Calculated properties

LDA gives wurtzite-type GaN containing 4.17 at.% substitutional phosphorus on an anion basis (σ = 0, Ga48P2N46 supercell) (remark: not checked against measurements) a thickness-mode electromechanical coupling coefficient kt² of 1.5 %. r2SCAN+rVV10 predicts that Ca/Si co-substituted wurtzite AlN with cation-site fractions of 16.7% Ca and 16.7% Si ((0001)-oriented film at +1% biaxial strain, single Al32Ca8Si8N48 special quasirandom structure) (remark: this method missed its lab check) has a thickness-mode electromechanical coupling coefficient kt² of 5.6 %. PBEsol gives wurtzite AlN with Zn on 25% of the cation sites and Si on 25% of the cation sites (stress-free, one quasi-random Al24Zn12Si12N48 cell) (remark: the same calculation in r2SCAN+rVV10 missed its lab check) a thickness-mode electromechanical coupling coefficient kt² of 3.6 %. HSE06 predicts that wurtzite-type Al0.67Sc0.33N containing 2.08 at.% substitutional phosphorus on an anion basis (σ = 0, single SQS configuration, Al32Sc16PN47) (remark: the same calculation in r2SCAN+rVV10 missed its lab check) has a thickness-mode electromechanical coupling coefficient kt² of 19.5 %. r2SCAN gives wurtzite-type Al0.75Sc0.25N containing 8.33 at.% substitutional phosphorus on an anion basis (σ = 0, single SQS configuration, Al36Sc12P4N44) (remark: the same calculation in r2SCAN+rVV10 missed its lab check) a thickness-mode electromechanical coupling coefficient kt² of 12.6 %. HSE06 gives wurtzite AlN with Zn on 12.5% of the cation sites and compensating vacancies on 4.17% of the N sites (stress-free, one quasi-random Al42Zn6N46 cell) (remark: the same calculation in r2SCAN+rVV10 missed its lab check) a thickness-mode electromechanical coupling coefficient kt² of 7.0 %. r2SCAN gives wurtzite GaN containing 16.7 at.% boron relative to total cations ((0001)-oriented film at -2% biaxial strain, single Ga40B8N48 special quasirandom structure) (remark: not checked against measurements) a thickness-mode electromechanical coupling coefficient kt² of 0.1 %. r2SCAN predicts that Ca/Ti co-substituted wurtzite AlN with cation-site fractions of 8.33% Ca and 8.33% Ti ((0001)-oriented film at 0% biaxial strain, single Al40Ca4Ti4N48 special quasirandom structure) (remark: the same calculation in r2SCAN+rVV10 missed its lab check) has a thickness-mode electromechanical coupling coefficient kt² of 8.1 %.